Computed values

According to RPBE, diffusion of the Ru vacancy along the coincidence interface of RuAl(110) with Ti-terminated TiN(111) (matched at 13:21 surface cells, rotated by 11.3°, TiN strained by 1.7% and -1.2%) (remark: the same calculation in r2SCAN missed its lab check; an idealized interface) has a segregation energy from the same defect in bulk RuAl (negative if bound) of -0.32 eV. According to RPBE, diffusion of the pair of substitutional P and a vacancy on Ru sites along the Σ7 (321)[-111] symmetric tilt grain boundary in CsCl-type RuAl (remark: not checked against measurements; the defect's lowest form includes an antisite, and might come apart) has a segregation energy from the same defect in bulk RuAl (negative if bound) of -2.52 eV. At the r²SCAN level, diffusion of the Ru self-interstitial along the coincidence interface of RuAl(110) with O-terminated α-quartz SiO2(0001) (matched at 10:6 surface cells, rotated by 0°, SiO2 strained by 1.1% and -1%) (remark: this method missed its lab check; an idealized interface; the defect's lowest form includes an antisite, and might come apart; the host has moments that may be an artifact; not relaxed in its magnetic state; the interface was relaxed in a higher electronic state) shows a segregation energy from the same defect in bulk RuAl (negative if bound) of -4.30 eV.